With r2SCAN meta-GGA, we obtain for NaAs3Te2 (P-3m1) an E_form of -0.1 eV per atom.
With an optimally tuned hybrid with spin-orbit coupling, we obtain for cubic GaN a computed energy gap of 3.3 eV. As measured, it has a band gap of 3.27 eV (zinc-blende, approximate value).